Computed values

compound, space group, case, method, remark, result
titanium orthosilicate, Pmmm, "-3% biaxial strain in the (001) plane, other dimensions held", DFT-PBEsol, doubtful, mean electronic relative permittivity 5.730; long-wavelength refractive index (mean over directions) 2.394
CoCuAl6, P-6m2, -, DFT-PBEsol, -, volume 14.5 Å³/atom
LaCu3O4, Pm-3n, at 8 GPa, DFT-PBEsol, -, volume 11.1 Å³/atom
Sc4SbTe4, I4/m, -, DFT-PBEsol, -, volume 26.5 Å³/atom
Au4InSn2Sb, Pmm2, -, DFT (r2SCAN), -, volume 22.0 Å³/atom
Pb2Hg3SnS6, P3m1, -, M06-SX, doubtful: the gap is so narrow that the bands may be crossed or inverted, calculated smallest direct gap 0.828 eV
yttrium tantalate, P-4m2, at 2.5 GPa, DFT (r2SCAN), -, hole mass (harmonic mean over directions) 1.366 m_e
Ni3Cu6Sn2Bi, P3m1, -, SevenNet-l3i5 (machine-learned potential), -, formation energy 0.06 eV/atom